DFT results

Formula & Space group & System & Method & Remark & Result \\
\hline
low-density amorphous InGaZnO4 (4.75 g/cm³) & - & Ga atom (bonded to 4 O; 3.87 Å from the defect) at interstitial H (charge -1; as H on metal; nearest metals Ga at 1.7 Å, Zn at 1.7 Å, Zn at 3.4 Å, In at 3.6 Å and Zn at 3.6 Å) & LAK on r2SCAN geometries & such values missed their lab check; a learned potential made the glass; usually not the lowest form at this charge & ⁷¹Ga C_Q 28.4 MHz \\
ordered Hf0.5Zr0.5O2 & Pc, no. 7 & nearest-neighbor H_i–V_O pair, polar orthorhombic phase, Hf and Zr in alternate (001) planes, charge -2, spin 1/2, on the O site with 1 Hf and 2 Zr at a mean 2.11 Å, about C1 symmetry, nucleus: Hf with 1 H at 2.02 Å and 6 O at 2.03 to 2.19 Å, 3.7 Å from the atom with the most spin & r2SCAN on HSE06 geometries & - & spin density integrated over the atom's Voronoi cell 0.016 electrons \\
sapphire (aluminium oxide) & - & C_O, charge -2, C1 symmetry, local vibrational mode: the highest of 2 & DFT-r2SCAN & its lab check passed, but had no case like this & harmonic wavenumber 1016 1/cm; ω_harm (¹²C → ¹³C at the defect's C) 984 1/cm \\
reaction 2 [Al(CH3)2Cl]2(g) + NiCl2(g) → NiAl(s) + 3 Al(CH3)Cl2(g) + 5 CH3(g) & - & - & optB88-vdW//rev-vdW-DF2 & this method missed its lab check, putting depositions too far uphill & E_elec(products) − E_elec(reactants) 7.08 eV; Δ_rG at 200 °C, p_i = 1 bar for every gas 3.00 eV; Δ_rG at 300 °C, p_i = 1 bar for every gas 2.28 eV; Δ_rG at 400 °C, p_i = 1 bar for every gas 1.55 eV \\
Hf-substituted rutile TiO2 (1 Hf_Ti per 8-f.u. cell) & - & (101) film clamped to the lattice of MoO2, space group P1 & r2SCAN+rVV10 & not checked against measurements; for one orientation of the dopants & Hf-site ECoN 6; largest Hf displacement magnitude u_max from ideal positions 0.02 angstrom; largest O displacement magnitude u_max from ideal positions 0.14 angstrom \\
the gas-phase protolysis Ti(N(CH3)2)4 + HCOOH → Ti(N(CH3)2)3(HCOO) + HN(CH3)2 & - & - & collision theory for hard spheres 5 Å across & not checked against measurements; no saddle was found, and the real rate may be far lower & common logarithm of an upper bound on the second-order rate coefficient in cm³ molecule⁻¹ s⁻¹ at 100 °C in the infinite-pressure limit -9.4; common logarithm of an upper bound on the second-order rate coefficient in cm³ molecule⁻¹ s⁻¹ at 200 °C in the infinite-pressure limit -9.4; common logarithm of an upper bound on the second-order rate coefficient in cm³ molecule⁻¹ s⁻¹ at 300 °C in the infinite-pressure limit -9.4; common logarithm of an upper bound on the second-order rate coefficient in cm³ molecule⁻¹ s⁻¹ at 400 °C in the infinite-pressure limit -9.3 \\
amorphous oxide with a metal composition of In:Ga:Zn = 1:2:1 & - & O atom (bonded to 2 Ga and 2 Zn; 3.03 Å from the defect) at an O vacancy (charge +2; the missing O was bonded to 1 In, 2 Ga and 1 Zn; nearest metals Ga at 2.4 Å, Zn at 2.5 Å, In at 2.5 Å, Ga at 2.8 Å and Ga at 3.6 Å) & DFT-r2SCAN & such values missed their lab check; a learned potential made the glass & nuclear quadrupole coupling constant C_Q of ¹⁷O 2.49 MHz; quadrupole asymmetry parameter η 0.53 \\
SiF4 adsorbed on bare CoSi2(111), ending in a Si-Co-Si trilayer & - & coverage 0.91 per nm², intact & r2SCAN+rVV10 & not checked against measurements; at best metastable, as a reacted form is lower in r2SCAN+rVV10 & adsorption energy, defined as E(adsorbate/surface) − E(surface) − E(free adsorbate) -0.25 eV \\